compound & space group & system & functional & remark & result \\
\hline
YAlO3 & R-3c & +3% biaxial strain in the (0001) plane, other dimensions held & HSE06@PBE & - & calculated bandgap 6.52 eV \\
Ca$_2$CdGeO$_5$ & Pmm2, no. 25 & - & MACE-MPA-0 (machine-learned potential) & without LO-TO splitting & highest phonon wavenumber at q = 0 (without LO–TO splitting) 740 cm-1 \\